DFT results

With HSEsol, we obtain for CsTl$_{3}$Sn$_{2}$Cl$_{12}$ (#115) (remark: doubtful: it includes the strain energy of another functional's geometry) an enthalpy of mixing ΔH$_{mix}$ from the Fm-3m end members Tl$_{2}$SnCl$_{6}$ and Cs$_{2}$SnCl$_{6}$ of 2.669 meV per atom.

With PET-OMat-S (machine-learned potential), we obtain for CsTlSnCl$_{6}$ (#216) an enthalpy of mixing ΔH$_{mix}$ from the Fm-3m end members Tl$_{2}$SnCl$_{6}$ and Cs$_{2}$SnCl$_{6}$ of 4.854 meV per atom.